Computed values

formula, space group, case, functional, remark, net magnetic moment μ [μB/atom]
Se2 Sm1 Tl1, R-3m, -, r2SCAN meta-GGA, -, 1.28
Co1 Mn3 Si1 (001), P213, 9.0 Å thick, DFT (PBEsol), "doubtful: the cells may be in different spin or electronic states, so their differences needn't come from the stated change", 0.50
As1 Ba1 Pd1, -, "slab model of the (11-20) surface, about 9 Å thick, with cobalt in place of the outermost palladium", HSE06 hybrid DFT, -, 0.40
TaRuCo, P63/mmc, "(10-10) surface, 7.3 Å film", r2SCAN meta-GGA, -, 0.18
Cr1 Nb1 Si1 (10-10), P-62m, 11.4 Å thick, DFT (PBEsol), -, 0.23
Co3 Mn4 Ni1 (100), I4/mmm, 6.0 Å thick, r2SCAN meta-GGA, -, 2.61
Cr1 F6 Ge2, P-1, "two-dimensional crystal, 1-layer-thick film", rVV10, -, 0.44
Hf1 Mn2 P2 (100), I4/mmm, 3.8 Å thick, r2SCAN meta-GGA, -, 1.40